Crystal, Space group, System, Functional, Remark, Result
ZrO2 in the polar orthorhombic Pca2_1 phase, -, "(001) film, +3% biaxial strain, single domain, axis 1 = long axis, axis 3 ∥ P (fluorite reference)", DFT (r2SCAN), not checked against measurements, "d33,f along the film normal -7.72 pm/V"
diamond cubic Si, No. 227, "technetium interstitial (Tc_i), charge 0, spin 1/2, about D2d symmetry, nucleus: Si with 4 Si at 2.33 to 2.39 Å and 1 Tc at 2.45 Å, 2.45 Å from the atom with the most spin, mean of 4 alike", DD-PBE0 on HSE06 geometries, sensitive to the k-mesh, atomic spin population (Voronoi partitioning) 0.070 electrons
single Co adatom on the Mo(110) surface whose outermost layer is one-quarter Sn, -, -, transition-state theory on RPBE with r2SCAN+rVV10's prefactor, not checked against measurements; the added element's arrangement is assumed, "surface-diffusion hop rate per path, lowest-barrier direction, 25 °C 0.00010 s⁻¹; surface-diffusion hop rate per path, lowest-barrier direction, 100 °C 0.21 s⁻¹; surface-diffusion hop rate per path, lowest-barrier direction, 250 °C 1200 s⁻¹; surface-diffusion hop rate per path, lowest-barrier direction, 400 °C 150000 s⁻¹"
trigonal YOF, -, "gallium-for-yttrium substitution (Ga_Y), each chemical potential set to the energy per atom of the pure element", rev-vdW-DF2 with HSE06 band edges, not checked against measurements, defect formation energy at mid-gap 5.74 eV; most stable charge state with the Fermi level at midgap 0.00 e